Simulation summary

* cubic Y12Co6Si(321) surface [Im-3]: r2SCAN meta-GGA E_surf 1.25 J/m^2
* Zr3SiC [Cmcm], (130) surface: r2SCAN meta-GGA meta-GGA (r2SCAN) adsorption energy for *O -3.515 eV
* MgFeSiO4 [Pnma]: r2SCAN+U largest local moment 3.49 μB, energy of the lowest non-ferromagnetic order relative to the ferromagnetic state -7 meV per magnetic atom
* Zr2TiN [Immm], interstitial He: r2SCAN meta-GGA binding energy of a single interstitial He atom -2.38 eV, relaxation volume of one He interstitial 5.4 Å^3, net cell magnetic moment change ΔM for one added He atom 0.02 μB
* trigonal InNb6Te8 [P-3]: r2SCAN meta-GGA average volume per atom 24.8 Å^3/atom
* hexagonal YGaO3 [P63cm]: HSE06 hybrid DFT calculated smallest direct band-gap energy Eg,dir 4.73 eV, calculated E_gap with SO coupling 4.71 eV
* orthorhombic carbonyl azide (CON6) [Pnma]: r2SCAN+rVV10 formation enthalpy 0.31 eV atom⁻¹
* hexagonal TmMgIn [P-62m]: r2SCAN meta-GGA bulk elastic modulus 61 GPa